compound & case & functional & remark & E$_{DW}$ [mJ/m²] & domain-wall migration barrier for a one-step shift of the whole wall, with O staying in its cation tetrahedron [mJ/m²] & polarisation jump ΔP across the wall, oxygen not leaving its cation tetrahedron [μC cm⁻²] \\
\hline
180° domain wall on (100) in polar orthorhombic (Pca21) HfO$_2$ & with the tetragonal pattern kept and the polar layers shifted by half a cell, strained across the polar axis by 0% along a and -3% along b & PBEsol & not checked against measurements & 533.3 & 7.0 & 119.1 \\